{"formula": "CuBSTe", "sg": "No. 24", "xc": "HSE03+SOC", "bulk modulus B [GPa]": 81}
{"formula": "intermetallic Fe₃Co₄Pt₃Ni₂", "sg": "No. 6", "case": "gold at the nickel position (Au_Ni) (13-fold site), 1 in every 6 substituted", "xc": "r²SCAN", "substitutional energy [eV]": 0.67}
{"formula": "intermetallic RuAl₂", "sg": "No. 70", "case": "silver at the aluminum position (Ag_Al), 1 in every 16 substituted", "xc": "LAK", "remark": "doubtful: it includes the strain energy of another functional's geometry", "substitutional energy [eV]": 3.33}
{"formula": "intermetallic Ni₇Al₃ (0 1 0) surface", "sg": "No. 12", "case": "thickness t = 3.6 Å", "xc": "r²SCAN", "workfunction [eV]": 4.72}
{"formula": "silver indium aluminum selenide (AgIn₄AlSe₈)", "sg": "No. 111", "case": "neutral interstitial hydrogen atom (Hᵢ), supercell of 28 atoms", "xc": "HSE", "calculated largest energy gap near the Fermi level [eV]": 1.165, "calculated HOMO-LUMO gap [eV]": 0.000}
{"formula": "intermetallic MnAl₄", "case": "(110) slab, thickness ≈ 9 Å, indexed as {210} in the underlying cubic cell, Tl substituted for the outermost Al", "xc": "GGA-PBEsol", "workfunction [eV]": 4.11}
{"formula": "barium palladium oxide (BaPdO₃)", "sg": "No. 12", "xc": "GGA-PBEsol", "E_f [eV atom⁻¹]": -1.56}
{"formula": "Zn₁₂SiGe₅O₂₄", "sg": "No. 1", "xc": "GGA-PBEsol", "transverse elastic wave velocity in the polycrystal [km s⁻¹]": 2.504, "Debye temperature from elastic constants [K]": 356.9}
{"formula": "cassiterite (SnO₂)", "case": "(1 0 1) face, thickness t = 13.3 Å", "xc": "HSEsol", "calculated band-gap energy [eV]": 2.25, "experiment": "SnO2 (P42/mnm): band gap 3.6 eV (n-type)"}
{"formula": "Mg3Cu8In", "sg": "Cm", "xc": "GGA-PBEsol", "DOS within ~0.4 eV of EF [states/eV per atom]": 0.393}
{"formula": "tantalum tungsten sulfide (TaWS₄)", "sg": "No. 160", "case": "neutral tantalum vacancy (V_Ta), 24-atom cell, μi = μi(pure element)", "xc": "r²SCAN+rVV10", "remark": "doubtful: it includes the strain energy of another functional's geometry", "E_f [eV]": 5.73}
{"formula": "intermetallic RhAl₃", "sg": "No. 136", "case": "iridium at the rhodium position (Ir_Rh), 1 in every 8 substituted", "xc": "MS0", "remark": "doubtful: it includes the strain energy of another functional's geometry", "substitutional energy [eV]": 0.23}
{"formula": "intermetallic Ru₃Co (101̄0) surface", "sg": "No. 194", "case": "thickness t = 4.6 Å", "xc": "GGA-PBEsol", "workfunction [eV]": 5.00}
{"formula": "intermetallic TiTaCu", "sg": "No. 129", "xc": "MACE-MPA-0 (machine-learned potential)", "volume per atom [Å^3/atom]": 15.7}
{"formula": "SnPb₇S₂Se₄Te₂", "sg": "No. 139", "xc": "LDA", "remark": "doubtful: it includes the strain energy of another functional's geometry", "E_f [eV atom⁻¹]": -0.51}
{"formula": "neptunium gold silicide (NpAu₂Si₂)", "sg": "No. 139", "xc": "HSE", "magnetization M [μB per atom]": 0.80}